DFT results

## orthorhombic SnCoFeCuGe (Pmma)
GGA-PBEsol results
remark: doubtful: the cell and its end members may not have kept one structure
E_mix (ref. CuFeCoGe2 and CuFeCoSn2, both Pmma): 20.64 meV atom⁻¹